Simulation summary

DD-RSH-CAM with spin-orbit coupling predicts that monoclinic PbAl2O4 (lead aluminate) (Cm, No. 8) has an offset of the lowest direct gap above the band gap calculated with DD-RSH-CAM of 0.19 eV. r2SCAN+rVV10 predicts that monoclinic Ra2Ba2O(O2)3 (C2/m, No. 12) has a mass density of 6.97 g/cc, a ΔE vs. competing phases of 12 meV atom⁻¹ and an atomisation energy per atom of 4.73 eV atom⁻¹. DFT-HSE06 gives orthorhombic CuAlTe2 (copper aluminum telluride) (Pna21, No. 33) a computed smallest valence-to-conduction band separation at the same k-point of 2.28 eV and a bandgap calculated with spin–orbit coupling (SOC) of 1.92 eV. As measured, CuAlTe2 (I-42d) has a band gap of 2.06 eV (approximate). r2SCAN+rVV10 predicts that triclinic CuInAs2O4BrF (P-1, No. 2) has an incompressibility of 31 GPa. a learned potential, on a structure that the potential relaxed and DFT didn't gives tetragonal YAu3 (I4/mmm, No. 139) a volume of the MLFF-optimized structure without DFT optimization of 19.08 Å3/atom, a ΔE_f with both energy and relaxation from an ML potential instead of DFT of -0.658 eV atom⁻¹ and a ML-potential decomposition energy (negative if stable, structure relaxed by the potential and not by DFT) of 45 meV atom⁻¹. DFT-r2SCAN gives a neutral Pt vacancy defect (VPt) in trigonal Pt2Ge (P-3, No. 147) (Pt-rich conditions) an E_form of 0.5 eV. DFT-r2SCAN predicts that trigonal ZrTi2N3 (P3112, No. 151) has a mean atomic volume of 10 Å3/atom. DFT-r2SCAN predicts that orthorhombic MgPdAl (Pnma, No. 62) has a magnetization M of 0.0 Bohr magnetons per atom. DFT-r2SCAN gives WPt3 (R-3m) a magnetization M of 0.0 Bohr magnetons per atom. DFT-r2SCAN predicts that triclinic K6FeSi8 (P-1, No. 2) (ISPIN = 1) has a ΔE_f of 0.0 eV atom⁻¹. r2SCAN, against HSE06's band edges gives Li on Zn's site in Rb12Zn17GeS24 (C2) an acceptor transition level relative to the valence band maximum of 1.30 eV and a deepest defect transition level, from the nearer of the VBM and CBM of 1.30 eV. r2SCAN+rVV10 predicts that orthorhombic Ni2SnAs (Pbcm, No. 57) has a mean atomic volume of 15 Å3/atom. DFT-r2SCAN gives orthorhombic ordered Hf1.5Ti0.5N (Amm2, No. 38) a magnetization M of 0.0 Bohr magnetons per atom. r2SCAN+rVV10 gives In3Te2 (R-3m) a ΔE_f of -0.3 eV atom⁻¹. DFT-r2SCAN gives tetragonal Ni3Pt2Te (P4/nmm, No. 129) a ΔE_f of -0.1 eV atom⁻¹. DFT-HSE06 gives orthorhombic Cr2Zr2GeO12 (Pbcn, No. 60) a computed bandgap of 3.4 eV.